First-principles data

crystal; space group; system; method; remark; lowest optical phonon at the zone centre (negative if imaginary) [cm⁻¹]
silver hydride; P6_3mc, No. 186; -; optB88-vdW; -; 53.12
CoCa2PO6; Fm-3m, No. 225; -; DFT (PBEsol); -; -176.4
Ru2MgCa2; Immm, No. 71; -; HSE06 hybrid DFT; -; 91.22
Rh3Mn2Ge; P6_3/mmc, No. 194; -; DFT (PBEsol); not the ground state; -83.19
VK2FCl4; P4/mmm, No. 123; -; SevenNet-0 (machine-learned potential); -; -117.7
Cs2LuScS4; R-3m; -; SevenNet-0 (machine-learned potential); -; 37.79
InGaBi2; I-42d; -; PET-OMAD-S (machine-learned potential); -; 21.75
AlIn4N3Sb2; Cm, No. 8; -; PET-OMAD-S (machine-learned potential); -; 22.36
Ru3Ti2Zr2N7; R3m, No. 160; -; PET-OMat-S (machine-learned potential); -; 77.38
Pt5GeP; P4/mmm, No. 123; -; GAM; -; 67.69
Al5N2PAs2; R3m, No. 160; -; MACE-MPA-0 (machine-learned potential); -; 54.13
neptunium; P4/nmm, No. 129; (001) in-plane biaxial strain of +3%; CHGNet 0.3.0 (machine-learned potential); doubtful: it relaxed to a cell whose proportions differ from the given one's by over 8%; 25.53
Sb2S2Se; R-3m; -; PET-MAD-S 1.6+D3(BJ) (machine-learned potential); -; 56.87
HfIn2C; P6_3/mmc, No. 194; -; BEEF-vdW; -; 30.54
Bi2PdSrO6; R3, No. 146; -; vdW-DF2; -; 74.45
MoZrTi2Se8; C2/m, No. 12; -; rVV10; -; 52.09